Task: estimate the r2SCAN+rVV10 with dielectric-dependent hybrid r2SCAN band edges result for a tetragonal MgSiAs2(101)/tetragonal AgGaSe2(101) stack, lattice match 3 (remark: this method missed its lab check).
Answer: valence band offset (film relative to the substrate) -0.07 eV and conduction band offset (film relative to the substrate) 0.30 eV

Q: What does r2SCAN+rVV10 with dielectric-dependent hybrid r2SCAN band edges give for a tetragonal ZnSiAs2(110)/cubic Si(110) stack (remark: not checked against measurements)?
A: The valence band offset (film relative to the substrate) is -0.18 eV and the conduction band offset (film relative to the substrate) is 0.48 eV.